Calculated properties

Q: What does PET-OMat-S (machine-learned potential) give for RuCo3Ni2 (space group Amm2)?
A: The softest optical mode frequency at q = 0 (negative if unstable) is 113.6 cm⁻¹.